First-principles data

hexagonal CrB$_{3}$S$_{6}$ in P6$_{3}$/m by r2SCAN meta-GGA => heat of formation -0.60 eV/atom
Rb3V(O2)4 in I-42m by r²SCAN+U => heat of formation -1.44 eV/atom
orthorhombic Ca$_{2}$CuO$_{3}$ in Immm by r2SCAN meta-GGA => heat of formation -2.42 eV/atom
orthorhombic Nb$_{2}$N in Pnnm, non-spin-polarized by r2SCAN meta-GGA => heat of formation -1.01 eV/atom; vs observed: Nb2N (phase not stated): formation enthalpy -59.9 kcal/mol (298 K)